Task: estimate the RPBE + Boltzmann transport result for Ti₂AlC MAX phase (remark: the same calculation in r2SCAN missed its lab check).
Answer: a-axis phonon-limited resistivity at 295 K 9.09 micro-ohm cm, electron-phonon resistivity at 295 K along [001] 37.0 micro-ohm cm and direction-averaged phonon-limited resistivity at 295 K 12.1 micro-ohm cm

Task: estimate the RPBE + Boltzmann transport with electron-phonon scattering result for AlB2-type HfB2 (P6/mmm) (remark: the same calculation in r2SCAN missed its lab check).
Answer: a-axis phonon-limited resistivity at 295 K 4.82 micro-ohm cm, electron-phonon resistivity at 295 K along [001] 5.94 micro-ohm cm, phonon-limited electrical resistivity at 295 K from the direction-averaged conductivity 5.14 micro-ohm cm and electron mean free path λ at 295 K, from the ρλ product and the phonon-limited resistivity 43.1 nm

Task: estimate the r²SCAN + Boltzmann transport with electron-phonon scattering result for A15 Mo3Si (Pm-3n) (remark: this method missed its lab check).
Answer: resistivity due to electron-phonon scattering at 295 K 13.0 micro-ohm cm and electron mean free path λ at 295 K, from the ρλ product and the phonon-limited resistivity 7.37 nm

Task: estimate the r²SCAN + Boltzmann transport result for TiCr₂ (Fd3̄m) (remark: this method missed its lab check).
Answer: resistivity due to electron-phonon scattering at 295 K 14.0 micro-ohm cm, resistivity due to electron-phonon scattering at 373 K 18.6 micro-ohm cm and resistivity due to electron-phonon scattering at 673 K 36.3 micro-ohm cm

Task: estimate the r²SCAN + Boltzmann transport with electron-phonon scattering result for LiMg₂Ga (Fm3̄m) (remark: this method missed its lab check).
Answer: resistivity due to electron-phonon scattering at 295 K 25.7 micro-ohm cm and electron mean free path λ at 295 K, from the ρλ product and the phonon-limited resistivity 9.32 nm

Task: estimate the PBEsol + Boltzmann transport with electron-phonon scattering result for VRh₃ (Pm3̄m) (remark: the same calculation in r2SCAN missed its lab check).
Answer: resistivity due to electron-phonon scattering at 295 K 10.2 micro-ohm cm and electron mean free path λ at 295 K, from the ρλ product and the phonon-limited resistivity 8.86 nm

Q: What does r²SCAN + Boltzmann transport give for W2CoB2 (Immm) (remark: this method missed its lab check)?
A: The a-axis phonon-limited resistivity at 295 K is 17.9 micro-ohm cm, the electron-phonon resistivity at 295 K along [010] is 13.5 micro-ohm cm, the electron-phonon resistivity at 295 K along [001] is 24.9 micro-ohm cm and the direction-averaged phonon-limited resistivity at 295 K is 17.7 micro-ohm cm.

Q: What does r²SCAN + Boltzmann transport with electron-phonon scattering give for B33 ZrNi (Cmcm) (axes a < c < b) (remark: this method missed its lab check; the lattice has imaginary phonons at 295 K in one or more functionals)?
A: The a-axis phonon-limited resistivity at 295 K is 19.2 micro-ohm cm, the electron-phonon resistivity at 295 K along [010] is 26.9 micro-ohm cm, the electron-phonon resistivity at 295 K along [001] is 27.8 micro-ohm cm, the phonon-limited electrical resistivity at 295 K from the direction-averaged conductivity is 23.9 micro-ohm cm and the electron mean free path λ at 295 K, from the ρλ product and the phonon-limited resistivity is 6.70 nm.

Task: estimate the r²SCAN with spin–orbit coupling + Boltzmann transport result for B2 IrAl (remark: the same calculation in r2SCAN missed its lab check).
Answer: resistivity due to electron-phonon scattering at 295 K 4.37 micro-ohm cm, resistivity due to electron-phonon scattering at 373 K 5.72 micro-ohm cm and resistivity due to electron-phonon scattering at 673 K 10.4 micro-ohm cm

Task: estimate the r²SCAN + Boltzmann transport with electron-phonon scattering result for InTaS2 (P-6m2) (remark: this method missed its lab check).
Answer: a-axis phonon-limited resistivity at 295 K 39.6 micro-ohm cm, electron-phonon resistivity at 295 K along [001] 54.2 micro-ohm cm, phonon-limited electrical resistivity at 295 K from the direction-averaged conductivity 43.5 micro-ohm cm and electron mean free path λ at 295 K, from the ρλ product and the phonon-limited resistivity 5.30 nm

Task: estimate the PBEsol + Boltzmann transport with electron-phonon scattering result for CsCl-type YRh (remark: the same calculation in r2SCAN missed its lab check; may not be converged).
Answer: resistivity due to electron-phonon scattering at 295 K 6.64 micro-ohm cm and electron mean free path λ at 295 K, from the ρλ product and the phonon-limited resistivity 22.0 nm

Task: estimate the r²SCAN + Boltzmann transport with electron-phonon scattering result for V₂GaC (P6₃/mmc) (remark: this method missed its lab check).
Answer: a-axis phonon-limited resistivity at 295 K 17.5 micro-ohm cm, electron-phonon resistivity at 295 K along [001] 42.2 micro-ohm cm, phonon-limited electrical resistivity at 295 K from the direction-averaged conductivity 21.7 micro-ohm cm and electron mean free path λ at 295 K, from the ρλ product and the phonon-limited resistivity 5.28 nm

Q: What does r²SCAN + Boltzmann transport give for ε1-Cu₃Ge (with b the longer of the a and b axes) (remark: this method missed its lab check)?
A: The a-axis phonon-limited resistivity at 295 K is 6.16 micro-ohm cm, the electron-phonon resistivity at 295 K along [010] is 7.48 micro-ohm cm, the electron-phonon resistivity at 295 K along [001] is 9.19 micro-ohm cm and the direction-averaged phonon-limited resistivity at 295 K is 7.41 micro-ohm cm.

Task: estimate the RPBE + Boltzmann transport result for YMgCu₄ (F4̄3m) (remark: the same calculation in r2SCAN missed its lab check).
Answer: resistivity due to electron-phonon scattering at 295 K 13.6 micro-ohm cm, resistivity due to electron-phonon scattering at 373 K 17.7 micro-ohm cm and resistivity due to electron-phonon scattering at 673 K 34.3 micro-ohm cm

Q: What does PBEsol + Boltzmann transport with electron-phonon scattering give for BaAu₂ (P6/mmm) (remark: the same calculation in r2SCAN missed its lab check)?
A: The a-axis phonon-limited resistivity at 295 K is 15.4 micro-ohm cm, the electron-phonon resistivity at 295 K along [001] is 30.4 micro-ohm cm, the phonon-limited electrical resistivity at 295 K from the direction-averaged conductivity is 18.4 micro-ohm cm and the electron mean free path λ at 295 K, from the ρλ product and the phonon-limited resistivity is 12.2 nm.

Q: What does PBEsol + Boltzmann transport with electron-phonon scattering give for LiAg2Al (Fm-3m) (remark: the same calculation in r2SCAN missed its lab check)?
A: The resistivity due to electron-phonon scattering at 295 K is 4.60 micro-ohm cm and the electron mean free path λ at 295 K, from the ρλ product and the phonon-limited resistivity is 18.8 nm.

Task: estimate the RPBE + Boltzmann transport with electron-phonon scattering result for L12 YIn₃ (remark: the same calculation in r2SCAN missed its lab check).
Answer: resistivity due to electron-phonon scattering at 295 K 15.3 micro-ohm cm and electron mean free path λ at 295 K, from the ρλ product and the phonon-limited resistivity 7.61 nm

Task: estimate the PBEsol + Boltzmann transport result for B2 RuGa (remark: the same calculation in r2SCAN missed its lab check).
Answer: resistivity due to electron-phonon scattering at 295 K 10.8 micro-ohm cm, resistivity due to electron-phonon scattering at 373 K 13.8 micro-ohm cm and resistivity due to electron-phonon scattering at 673 K 24.9 micro-ohm cm

Task: estimate the r²SCAN + Boltzmann transport with electron-phonon scattering result for PtTe (R3̄m) (remark: this method missed its lab check; without dispersion, so weakly bound layers or chains may lie too far apart).
Answer: a-axis phonon-limited resistivity at 295 K 10.7 micro-ohm cm, electron-phonon resistivity at 295 K along [001] 24.1 micro-ohm cm, phonon-limited electrical resistivity at 295 K from the direction-averaged conductivity 13.2 micro-ohm cm and electron mean free path λ at 295 K, from the ρλ product and the phonon-limited resistivity 9.09 nm

Q: What does PBEsol + Boltzmann transport give for Heusler LiAg₂In (remark: the same calculation in r2SCAN missed its lab check)?
A: The resistivity due to electron-phonon scattering at 295 K is 6.86 micro-ohm cm, the resistivity due to electron-phonon scattering at 373 K is 8.76 micro-ohm cm and the resistivity due to electron-phonon scattering at 673 K is 16.0 micro-ohm cm.

Task: estimate the r²SCAN + Boltzmann transport result for Ni5Al3 (Cmmm) (with the a axis shorter than b) (remark: this method missed its lab check).
Answer: a-axis phonon-limited resistivity at 295 K 10.8 micro-ohm cm, electron-phonon resistivity at 295 K along [010] 18.6 micro-ohm cm, electron-phonon resistivity at 295 K along [001] 10.8 micro-ohm cm and direction-averaged phonon-limited resistivity at 295 K 12.6 micro-ohm cm

Task: estimate the r²SCAN + Boltzmann transport result for Ca₂MgPd₂ (Immm) (remark: this method missed its lab check).
Answer: a-axis phonon-limited resistivity at 295 K 6.04 micro-ohm cm, electron-phonon resistivity at 295 K along [010] 7.13 micro-ohm cm, electron-phonon resistivity at 295 K along [001] 8.78 micro-ohm cm and direction-averaged phonon-limited resistivity at 295 K 7.15 micro-ohm cm

Q: What does r²SCAN + Boltzmann transport give for HfMo2 (Fd-3m) (remark: this method missed its lab check)?
A: The resistivity due to electron-phonon scattering at 295 K is 11.9 micro-ohm cm, the resistivity due to electron-phonon scattering at 373 K is 15.5 micro-ohm cm and the resistivity due to electron-phonon scattering at 673 K is 28.9 micro-ohm cm.

Q: What does r²SCAN + Boltzmann transport give for AuCd-type MoIr (remark: this method missed its lab check; the phonons aren't converged)?
A: The a-axis phonon-limited resistivity at 295 K is 11.2 micro-ohm cm, the electron-phonon resistivity at 295 K along [010] is 11.3 micro-ohm cm, the electron-phonon resistivity at 295 K along [001] is 11.3 micro-ohm cm and the direction-averaged phonon-limited resistivity at 295 K is 11.3 micro-ohm cm.